When ordered Al₀.₅In₀.₅GaO₃ in P-3m1, #164 ((0001) biaxial strain, ε = -0.5%) is calculated with PBEsol+D3, the CBM effective mass is 0.24 m₀.
We ran r2SCAN+rVV10 on MgAl₂HfO₆ in R32, #155 and found that its CBM effective mass is 0.55 m₀.
We ran mBJ on ordered Mg₀.₅Zn₀.₅GeO₃ in R3, #146 and found that its CBM effective mass is 0.38 m₀.
We ran rev-vdW-DF2 on ordered Sn₀.₅Ge₀.₅S in Pmn2₁, #31 (shear strain of +1.5% between the [001] and [010] directions) (remark: doubtful: the k-points may have missed a band edge, or a crossing of bands) and found that its CBM effective mass is 0.25 m₀.
We ran PBE on YSc₃In₂N₆ in Cm, #8 (remark: doubtful) and found that its CBM effective mass is 0.37 m₀.
When cubic BP is calculated with PBE, the CBM effective mass is 0.31 m₀. In experiments on BP (F-43m), the electron mass is 0.67 m_e (zincblende, 300 K).
We ran LDA+U on CdMnTi₂O₆ in R3, #146 (remark: doubtful) and found that its CBM effective mass is 2.44 m₀.
When cubic CsGeI₃ in Pm-3m, #221 is calculated with AM05, the CBM effective mass is 0.08 m₀.
When ordered W₀.₂₅Mo₀.₇₅S₀.₇₅Te₁.₂₅ in Cm, #8 (shear strain of +2.4% between the [010] and [001] directions) is calculated with optB88-vdW, the CBM effective mass is 0.65 m₀.
We ran PBEsol on SrPbHfTiO₆ in I-4, #82 ((100) biaxial strain, ε = -1%) (remark: doubtful) and found that its CBM effective mass is 0.81 m₀.
When WMo3S3Se5 in P3m1 is calculated with PBE+D3(BJ), the CBM effective mass is 0.64 m₀.
We ran PBEsol on CdZn₂In₂O₆ in R3m, #160 and found that its CBM effective mass is 0.10 m₀.